crystal	space group	system	theory	remark	result
amorphous mixed oxide of indium, gallium and zinc in the atomic proportions 10:1:1	-	O atom (neighbours Zn at 1.88 Å (which has 3 O), In at 2.18 Å (5 O), In at 2.29 Å (6 O), In at 2.36 Å (6 O); 2.85 Å from the defect) at an O vacancy (charge +2; the missing O was bonded to 2 In and 1 Zn; nearest metals In at 2.4 Å, Zn at 2.5 Å, In at 2.6 Å, In at 3.3 Å and In at 3.6 Å), 1 eV broadening, energies calibrated against the measured ZnO peak	r²SCAN with a full core hole	such values missed their lab check; a learned potential made the glass; the structure isn't a minimum in HSE06; includes a lasting rearrangement of the glass	O K-edge XANES onset energy at σ = 0.25 Mb 530.94 eV; center of mass of the O K-edge XAS spectrum between 528 and 548 eV 538.18 eV; E_peak (O K-edge XAS, peak 1 of 2) 533.6 eV; O K-edge NEXAFS peak energy (2nd peak out of 2) 538.0 eV
beta-Si3N4 (10-10) (clean surface)	-	surface Si atom (bonded to 3 N, and to O of the adsorbate; 0.2 Å above the adsorbate-free surface's top heavy atom) beside intact adsorbed MeOH, adsorption density 0.76 nm⁻²	r²SCAN ΔSCF on r²SCAN+rVV10 geometries	its lab check passed, but had no case like this	Si 2p3/2 binding energy (referenced to the vacuum level of the adsorbate-free surface, calibrated to one measured line) 108.42 eV; Si 2p3/2 chemical shift referenced to the substrate's own Si 2p3/2 line 1.03 eV; Si 2p3/2 BE shift from the substrate line (initial-state part only) 0.80 eV; final-state (screening) contribution to the Si 2p3/2 binding energy shift from the substrate line 0.23 eV
a-InGaZnO (In:Ga:Zn = 5:1:6) with one O atom replaced by Cl	-	-	HSE06 hybrid DFT	a learned potential made the glass; not checked against measurements; a lower hop is often missed; one hop doesn't show how mobile it is; the sites that gave a value needn't be typical	standard deviation over sites of the lowest single-hop barrier for Cl migration, charge +1 0.80 eV
isolated Ag adatom on W(100)	-	-	RPBE	the same calculation in r2SCAN+rVV10 missed its lab check on metal adatoms	adatom adsorption energy, E_ads = E(slab+atom) − E(slab) − E(atom) -2.548 eV
amorphous indium zinc oxide with an atomic In:Zn ratio of 1:5	-	O atom (neighbours Zn at 1.93 Å (which has 4 O), Zn at 1.97 Å (4 O), In at 2.08 Å (5 O)), non-defective cell, melt-quench realization 1, spectrum broadened by 1 eV, photon energies calibrated using the experimental ZnO peak	r²SCAN with a full core hole	not checked against measurements; a learned potential made the glass	oxygen K-edge photoabsorption cross section at peak 1 of 2 1.09 Mb; absolute height of the 2nd of 2 peaks in the oxygen K-edge absorption spectrum 0.47 Mb
ZnGaInO4	P2/m	(N_O + N_O) complex, Ga and Zn ordered in rows, charge -1, spin 1/2, on the O site with 2 Ga and 2 Zn at a mean 2.03 Å and the O site with 2 Ga and 2 Zn at a mean 2.03 Å, about C1 symmetry, nucleus: In with 6 O at 2.15 to 2.22 Å, 3.23 Å from the atom with the most spin	PBEsol on HSE06 geometries	-	¹¹⁵In nuclear quadrupole coupling constant 148 MHz; integrated spin magnetization in the atom's Voronoi volume -0.001 electrons
zinc ad-atom on a single freestanding sheet of 2H-phase WSe2	-	-	dielectric-dependent range-separated hybrid r²SCAN	a charge is only barely stable; such values missed their lab check	(1+/0) level relative to the valence band maximum 0.05 eV; (1+/0) level's depth below the conduction band minimum 2.53 eV; ε(+1/0) vs. vacuum -5.72 eV
amorphous Ga-Zn oxide (Ga:Zn = 5:1)	-	Zn atom (bonded to 4 O; 2.81 Å from the defect) at an O vacancy (charge 0; the missing O was bonded to 3 Ga; nearest metals Ga at 1.6 Å, Ga at 1.7 Å, Ga at 2.1 Å, Zn at 2.8 Å and Ga at 3.0 Å)	HSE06 on r²SCAN geometries	such values missed their lab check; a learned potential made the glass	⁶⁷Zn quadrupolar coupling constant C_Q 17.3 MHz
anatase TiO2 (I41/amd) with Sb on 1.56% of the Ti sites (4.6×10²⁰ cm⁻³)	-	periodic array of neutral dopants, at the undoped r2SCAN lattice, no spin-orbit coupling	r2SCAN meta-GGA	not checked against measurements	EF relative to the CB edge (undoped host, equal number of excess electrons, jellium countercharge) 0.212 eV
Al-for-Hf substitution at the (010)-plane 180° ferroelectric domain wall in o-phase (Pca2_1) HfO2	-	tetragonal pattern retained, polar layers in registry, +1% biaxial strain perpendicular to the polar axis, charge state -1, defect at fractional (0, 0, 0) of the non-polar parent, 53 Å² of wall area per defect, wall motion with oxygen remaining inside its cation tetrahedron	LDA on r²SCAN+rVV10 geometries	not checked against measurements; uncorrected for its images' field, which can attract the wall; may be far too low, as this method favours a form midway through the step	domain-wall step barrier through the defect, easier direction 0.126 eV; migration barrier for the domain-wall step through the defect, harder direction 0.300 eV
NH2 adsorbed on the Rh(111) surface precovered with 9.9 × 10^14 CO/cm²	-	supercell area of 1.01 nm²	r²SCAN+rVV10//rev-vdW-DF2	the same calculation in rev-vdW-DF2 missed its lab check on clean surfaces; the slab's lower magnetic state isn't used	formation energy referenced to gas-phase NH3 and H2 -0.30 eV; adsorption energy relative to that on the clean surface (positive = destabilized) 0.27 eV
gas-phase ligand-exchange reaction Al(CH3)2Cl + TiCl4 → Al(CH3)Cl2 + Ti(CH3)Cl3	-	-	transition-state theory with Eckart tunneling on r²SCAN-D4//ωB97X-D3(BJ)	not checked against measurements; part of the path wasn't followed, so the barrier may be higher; overstated, as the saddle lies below the reactants	log₁₀ of the second-order rate constant (cm³ molecule⁻¹ s⁻¹) in the infinite-pressure limit at 100 °C -16.1; log₁₀ of the second-order rate constant (cm³ molecule⁻¹ s⁻¹) in the infinite-pressure limit at 200 °C -15.8; log₁₀ of the second-order rate constant (cm³ molecule⁻¹ s⁻¹) in the infinite-pressure limit at 300 °C -15.6; log₁₀ of the second-order rate constant (cm³ molecule⁻¹ s⁻¹) in the infinite-pressure limit at 400 °C -15.4
a bilayer of ZrSSe (S-Zr-Se from the bottom) on ZrS2 in AbC AbC stacking	-	sites lettered from the bottom, anions in capitals, strained to a common lattice	optB86b-vdW	not checked against measurements	electrostatic potential difference (vacuum above minus vacuum below) -8.7 mV; interlayer shear mode (SM) frequency for rigid layers 19.6 cm-1; wavenumber of the rigid-layer breathing mode 39.0 cm-1
ZrO2	P42/nmc	In on Zr's site, in the growth that favours it most, with chemical potentials relative to the elements of -2.98 eV for In and -8.96 eV for Zr	r²SCAN with HSE06 band edges	not checked against measurements	defect formation energy of the +1 charge state for EF at the valence band edge 0.30 eV
Al(CH3)3 on acac-precovered Ru(10-15) (1.8 acac/nm²)	-	1.69 nm² cell, acac: acetylacetonate	optB88-vdW//rev-vdW-DF2	the same calculation in rev-vdW-DF2 missed its lab check on clean surfaces	adsorption energy ΔE_ads (exothermic negative) -2.58 eV
short-circuited MIM structure (insulator: wurtzite AlN(0001), electrodes: TiC(110))	-	8 cation planes thick, rock-salt TiC strained to fit the film, single domain, planes counted from the interface that the polarization points away from	r²SCAN+rVV10	not checked against measurements; an electrode reconstructed; an interface reacted	avg. cation Bader charge, cation plane no. 1 2.38 e; avg. cation Bader charge, cation plane no. 2 2.40 e; avg. cation Bader charge, cation plane no. 3 2.40 e; avg. cation Bader charge, cation plane no. 4 2.40 e; avg. cation Bader charge, cation plane no. 5 2.40 e; avg. cation Bader charge, cation plane no. 6 2.40 e
HfO2	Pca21	F on O's site next to Mg on Hf's site, charge 0, spin 1/2, on the O site with 3 Hf at a mean 2.10 Å, about C1 symmetry, nucleus: Mg with 6 O at 2.08 to 2.30 Å and 1 F at 2.33 Å, part of the defect, 2.1 Å from the atom with the most spin	PBEsol on HSE06 geometries	this charge is never the stable one; the electron may be partly the host's own; the isotropic part lacks core polarization	²⁵Mg isotropic hyperfine coupling constant 2.73 MHz; anisotropic ²⁵Mg hyperfine coupling constant b (A∥ = a + 2b) -0.16 MHz
reaction Ir(C2H4)2(acac)* → Ir(CH3C(O)CC(CH3)O)(C2H4)2* + H* on Ir(211) precovered with 6.6 CH3 per nm²	-	1.82 nm² cell, acac: acetylacetonate	harmonic transition-state theory on r²SCAN+rVV10//rev-vdW-DF2	the same calculation in rev-vdW-DF2 missed its lab check on clean surfaces' barriers; the barrier may be far too high, as the path may not begin at the reactant's lowest pose; DFT didn't follow the whole path; may be too fast, as any rise to the separated fragments isn't counted	log10 of the forward rate coefficient in s⁻¹ at 200 °C 0.6; log10 of the forward rate coefficient in s⁻¹ at 300 °C 2.6; log10 of the forward rate coefficient in s⁻¹ at 400 °C 4.0; log₁₀ of the reaction probability per gas-surface collision at 300 °C, without blocking by the layer -8.5
the gas-phase ligand exchange TaH(CH3)3Cl + BH3 → TaH2(CH3)3 + BH2Cl	-	-	collision-limit rate theory on r²SCAN-D4//ωB97X-D3(BJ)	not checked against measurements; no saddle was found, and the real rate may be far lower; the pair may be trapped as a complex	log10 of an upper bound on the high-pressure-limit rate coefficient in cm³ molecule⁻¹ s⁻¹ at 100 °C -19.1; log10 of an upper bound on the high-pressure-limit rate coefficient in cm³ molecule⁻¹ s⁻¹ at 200 °C -16.7; log10 of an upper bound on the high-pressure-limit rate coefficient in cm³ molecule⁻¹ s⁻¹ at 300 °C -15.1; log10 of an upper bound on the high-pressure-limit rate coefficient in cm³ molecule⁻¹ s⁻¹ at 400 °C -14.0
reaction Pt(CH3)2(cod)(g) + 1/2 CH3OH(g) → Pt(s) + 5 C2H2(g) + 1/2 CO(g) + 5 H2(g)	-	cod: 1,5-cyclooctadiene	CCSD(T) with measured sublimation enthalpies	-	change in enthalpy on reaction, ΔH, at 298 K 11.06 eV
reaction NbH3Cp2(g) + 2 SiHCl3(g) + 3/2 H2(g) → NbSi2(s) + 2 CpH(g) + 6 HCl(g)	-	-	rev-vdW-DF2	this method missed its lab check, putting depositions too far uphill	electronic energy of reaction 4.01 eV; Gibbs free energy change at 200 °C for gaseous reactants and products each at 1 bar 1.60 eV; Gibbs free energy change at 300 °C for gaseous reactants and products each at 1 bar 1.09 eV; Gibbs free energy change at 400 °C for gaseous reactants and products each at 1 bar 0.59 eV
loss of one F atom from adsorbed PF2 to the Co/Si-terminated CoSi2(110) surface, leaving PF* and F*	-	-	rev-vdW-DF2	-	dTS(F-P), breaking bond 1.80 Å; ν_imag of the transition state (magnitude, slab frozen) 108 cm-1; transition-state net Bader charge of the adsorbate -0.39 e; E_ZPE(TS) − E_ZPE(IS) -0.05 eV
rutile (TiO2)	-	(F_O + Vac_Ti) complex, charge -3, atom: F with 2 Ti at 1.95 to 2.02 Å, part of the defect	HSE06 ΔSCF on r²SCAN geometries	such values missed their lab check, which had only other elements	F 1s core-level shift with respect to F_O in the +1 charge state -0.75 eV
amorphous indium zinc oxide with an atomic In:Zn ratio of 5:1	-	O atom (bonded to 3 In; 3.75 Å from the defect) at interstitial H (charge -1; as H on metal; nearest metals In at 1.8 Å, In at 2.1 Å, In at 2.8 Å, In at 3.1 Å and In at 3.2 Å)	r2SCAN meta-GGA	such values missed their lab check; a learned potential made the glass; usually not the lowest form at this charge	¹⁷O quadrupole coupling C_Q (eQV_zz/h) 4.84 MHz; EFG asymmetry parameter η 0.35
GaN(10-10), with one NH2 on each top Ga and one H on each top N	-	reaction N-GaMe2* + N → N-GaMe(CH2)* + NH (hydrogen abstraction by a radical; following N-H* + GaMe3 → N-GaMe2* + CH4; the grafted Ga is bonded to one N and one NH2 of the surface), 0.99 nm² cell	r²SCAN+rVV10	charges from the smooth valence density	effective Bader charge at the TS geometry of the C atom taking part in the reaction -0.52 e; effective Bader charge at the TS geometry of the H atom taking part in the reaction 0.30 e; effective Bader charge at the TS geometry of the N atom taking part in the reaction -0.31 e
tetragonal rutile SnO2	-	point defect Ag_Sn, μ_tot(q = 0) = 1 μB, μ_tot(q = -1) = 2 μB	DD-r²SCAN	such values missed their lab check	emission linewidth at 0 K for electron capture by the 0 charge state 0.57 eV; full width at half maximum of the emission band at 0 K for hole capture at charge -1 0.45 eV
bare zinc-blende ZnS(110)	-	etch step *SH + *SH → *S + H2S(g) (H2S forming from SH and a neighbouring SH; once the site has reacted with 2 HF), 1.22 nm² supercell	r²SCAN+rVV10	not checked against measurements; the initial surface has a lower form; the initial surface may have a lower form	ΔE_rxn (to separated products) 0.03 eV; ΔE_rxn before desorption of the products -0.71 eV
free-standing (001) slab of monoclinic (P21/c) HfO2 with 6 cation layers	-	2×1, bare, 1 Mg for Hf and 1 O vacancy per cell (53 Å²), dopants in the cation layer just beneath the outermost one	r²SCAN+rVV10	not checked against measurements	mean effective co-ordination number of magnesium 4.9; mean magnesium bond length ⟨d⟩ 2.007 Å; mean Bader charge qB of magnesium 1.68 e; nearest oxygen vacancy–magnesium distance 2.18 Å; average bond vector change in regions remote from the dopants 0.09 Å
single Ir impurity in organosilicate low-k glass (SiCOH) with one methyl group for each three Si	-	charge state -1, EF at midgap, averaged over the lowest-energy site of each cell	PBEsol on r²SCAN geometries	not checked against measurements; the glass is a bond-switching model	heat of solution relative to bulk Ir 4.88 eV; solution energy relative to an isolated Ir atom -3.49 eV
first intermediate in the aqueous cleavage of the Si-Ge bond of SiH2-Ge on an edge of a ten-atom cage cut from silicon and capped with H, as on a (100) face, with Si elsewhere (a cluster model of SiGe) by F⁻	-	3 further explicit waters, etchant at 1 mol/L, associative path; at this point: adduct	B3LYP-D4/C-PCM	-	r(Si–Ge_leaving) 2.557 Å; new-bond length d(Si–F) 1.884 Å; angle subtended at the central atom by the added group and the leaving group 174 deg
amorphous In-Ga-Zn oxide (In:Ga:Zn = 1:4:1)	-	O atom (bonded to 3 Ga and 1 Zn; 3.92 Å from the defect) at an O vacancy holding one H (charge -1; as H on metal; the missing O was bonded to 3 Ga and 1 Zn; nearest metals Ga at 1.5 Å, Ga at 1.8 Å, Zn at 2.2 Å, Ga at 2.4 Å and Zn at 3.4 Å)	r2SCAN meta-GGA	such values missed their lab check; a learned potential made the glass; it may ionize in a larger cell; metals trap two of the electrons, and in HSE06 such forms are almost never as stable as charge +1	¹⁷O quadrupole coupling C_Q (eQV_zz/h) -3.41 MHz; EFG asymmetry parameter η 0.77
wurtzite AlN	P63mc	vanadium substituting for aluminum, charge -1, spin 3/2, about C1 symmetry, nucleus: Al with 4 N at 1.86 to 1.91 Å, 3.03 Å from the atom with the most spin	HSE06 hybrid DFT	the sign means little, as η is near 1	²⁷Al CQ -1.50 MHz; EFG asymmetry parameter η 0.99